formula	space group	case	expt.	functional	remark	result
CoTa3	No. 123	-	-	PBEsol	-	V/N 15.8 A^3/atom
Cd6SeTe5	No. 157	-	-	PBEsol	-	theoretical energy band gap 0.58 eV
Li4N4SnTi	No. 12	-	-	MACE-MPA-0 (machine-learned potential)	-	ΔE_f -0.65 eV atom⁻¹
AlBr5Cs2FNa	No. 107	-	-	r2SCAN	-	ΔE_f -2.09 eV atom⁻¹
As2SiZn	No. 160	-2% biaxial strain in the (11-20) plane	-	PBEsol	-	V/N 21.1 A^3/atom
CuRh3Y2	No. 166	-	-	PBEsol	-	ΔE_f -0.63 eV atom⁻¹
BN4PSi	No. 146	-	-	TM	-	average electron effective mass 1.59 m_0
CaHgO2	No. 194	-	-	vdW-DF2	-	V/N 18.7 A^3/atom
Heusler Co2MnSb	-	-	-	HSEsol	-	V/N 13.0 A^3/atom
Ba2SeS5	C2	-	-	PBEsol	-	ΔE_f -1.11 eV atom⁻¹
BiO2SeY	No. 63	-	-	PBEsol	-	ΔE_f -2.07 eV atom⁻¹
CuO4Sr2Zn	No. 123	+2% biaxial strain in the (001) plane	-	PBEsol	-	V/N 16.0 A^3/atom
OSb2Sr4	No. 107	+2.4% biaxial strain in the (001) plane, other dimensions held	-	DD-RSH-CAM	-	theoretical energy band gap 1.82 eV
A15 AuTa3	-	+1% uniaxial strain along [001], other dimensions held	-	EAM (force field)	-	energy relative to the unstrained structure 1.687 meV per atom; σ (uniaxial, tension positive) 2.832 GPa
V2CP2	C2/m	-	-	RPA@r²SCAN	doubtful: it includes the strain energy of another functional's geometry	ΔE_f -0.44 eV atom⁻¹
Br3FK2V	No. 71	-	-	LDA	not the ground state	N(E) within ~0.2 eV of E_F 0.336 states/eV per atom; spin polarization near E_F 100 %; maximum site-projected spin moment 3.041 Bohr magnetons
O2W	No. 139	-	O2W (monoclinic, P21/c): formation enthalpy = -589.5 kJ/mol, or -2.037 eV/atom (298 K)	r²SCAN+rVV10	-	ΔE_f -1.59 eV atom⁻¹
ordered Zn0.5Mg0.5Se0.25Te0.75	No. 160	-2% uniaxial strain along [11-20]	-	HSE06	-	theoretical direct band gap 2.337 eV; energy relative to the unstrained structure 2.068 meV per atom; σ (uniaxial, tension positive) -1.131 GPa
AlGa2P3	No. 156	on the lattice of Ga2AlAs3	-	PBEsol	-	theoretical energy band gap 0.99 eV
Heusler Co2FeGa	-	-	-	mBEEF	-	N(E) within ~0.2 eV of E_F 0.333 states/eV per atom; mean carrier speed at the Fermi energy 5.317 10⁵ m/s; spin polarization near E_F 18.29 %; maximum site-projected spin moment 2.865 Bohr magnetons
Ga2Al4P3Sb3	P-4m2	-	-	PBEsol	-	transverse sound velocity v_t of the polycrystalline aggregate 3.030 km/s; Debye temperature Θ_D from the average sound velocity 346.3 K
Li2TlPO4	I-42m	-	-	HSE06	-	ΔE_f -2.11 eV atom⁻¹
AgCuSe4SiZn	No. 82	+1% biaxial strain in the (100) plane	-	LDA	-	lowest zone-center optical phonon frequency (negative if imaginary) 47.64 cm⁻¹
F6Na8S	No. 148	-	-	PET-MAD-S 1.6 (machine-learned potential)	-	V/N 15.4 A^3/atom